According to PET-OMat-S (machine-learned potential), Pb2HfTiO6 (space group I4mm) (remark: doubtful: the cell and its end members may not have kept one structure) has a ΔH_mix relative to PbTiO3 (P4mm) and PbHfO3 (P4mm) of 16.39 meV per atom.